Simulation summary

DFT-PBEsol predicts that K2Au2ICl3 (space group Cm) has a formation energy of -1.01 eV per atom. DFT-HSE06 predicts that C1 Ni2 (space group P-62m) has a calculated band gap of 0.00 eV.